First-principles data

According to HSEsol, orthorhombic strontium peroxide (SrO₂) (No. 63) has a calculated band gap of 4.3 eV.
According to PBEsol, rhombohedral Mg₂Cd₂S₃Te (No. 160) (remark: doubtful: the gap is so narrow that the bands may be inverted) has a hole mass (harmonic mean over directions) of 0.248 m_e.
At the PBEsol level, Ta4Nb2V (Cmmm) shows an energy of formation of 0.1 eV per atom.
At the r2SCAN level, tetragonal Mg₂Pt₂La (No. 123) shows a density of states within about 0.2 eV of the Fermi level of 0.486 states/eV per atom, a Drude plasma energy (mean over directions) of 4.633 eV, a Drude plasma energy (in the basal plane) of 4.939 eV, a Drude plasma energy (along c) of 3.951 eV, a resistivity times mean free path, ρλ (mean over directions) of 14.21 10⁻¹⁶ Ω m² and a resistivity times mean free path, ρλ (in the basal plane) of 12.65 10⁻¹⁶ Ω m².
At the HSE06+BSE level, orthorhombic scandium vanadate (ScVO₄) (No. 63) shows a binding energy of the lowest direct exciton of 1.265 eV, an energy of the lowest bright exciton of 3.469 eV and a refractive index at 589 nm with excitons of 2.148.
At the PBEsol+SOC level, tetragonal Zn₂AuZr₃ (No. 99) (remark: doubtful: it includes the strain energy of another functional's geometry) shows an energy of formation of -0.3 eV per atom.
At the vdW-DF-cx level, cubic Pt₃Si (No. 221) shows a calculated band gap of 0.0 eV.
According to MS1, monoclinic V₁₀ScZr (No. 12) has a density of states within about 0.4 eV of the Fermi level of 1.533 states/eV per atom.
According to r2SCAN, rhombohedral Sc₂C₃N₆ (No. 167) has an energy of formation of -0.9 eV per atom.
At the rVV10 level, Sn2Ge2S3Te (Pm) (remark: doubtful: two programs disagree under rVV10) shows a mean electron mass of 0.35 electron masses.
At the PET-MAD-S 1.6 (machine-learned potential) level, monoclinic Zn₂Pb₂SeSTe₂ (No. 6) (in the Pb₂Sn₂SeSTe₂ lattice) (remark: doubtful: a control may not isolate what it is meant to, or may not be quite as described) shows a lowest optical phonon at the zone centre (negative if imaginary) of 31.67 cm⁻¹.
At the PBEsol level, monoclinic IrCa₃C₄ (No. 12) shows an energy of formation of -0.2 eV per atom.
According to LDA, cubic Cu₄NiZr (No. 216) (in the ZrAuCu₄ lattice) has a density of states within about 0.2 eV of the Fermi level of 0.472 states/eV per atom.
At the r2SCAN level, Ga2AlBP4 (P3m1) (-1.5% biaxial strain in the (10-10) plane) shows a calculated smallest direct gap of 0.811 eV.
At the r2SCAN level, monoclinic Be₃Hg₂MgS₆ (No. 8) shows a mean electron mass of 0.32 electron masses.
At the PBEsol level, TiAg2 (Cmcm) (remark: not the ground state) shows an energy of formation of 0.0 eV per atom.